DFT results

Calculations on Sn_As in cubic boron arsenide (No. 216) (charge state -1) with r²SCAN yield a distance from Sn to B (the 4 nearest B) of 2.21 Å and a stretching force constant between Sn and B (the 4 nearest B) of 9.5 eV/Å².